Crystal & Case & Functional & Remark & Quadrupole coupling C_Q of ⁶⁷Zn [MHz] & Field-gradient asymmetry η \\
\hline
amorphous-phase InGaZnO₄ & Zn atom (bonded to 4 O at 1.91 to 2.18 Å), undefected host, quenched structure no. 5 & r2SCAN & such values missed their lab check; a learned potential made the glass & 42.7 & 0.20 \\